First-principles data

1. ordered Si₀.₅Ge₀.₂₅Sn₀.₂₅ (space group R3m, no. 160), (112̄0) surface, hydrogen-terminated film, 6.1 Å thick: DFT-PBEsol nucleus-to-nucleus film thickness excluding hydrogen atoms 4.213 angstrom, minimum interatomic distance excluding H atoms 2.395 angstrom
2. Li2TaNbO6 (space group R-3), W substituting for Ta, 1 in 4: DFT-PBEsol calculated widest DOS gap near the Fermi level EF 2.485 eV, calculated energy separation between the highest filled and lowest empty states 0.000 eV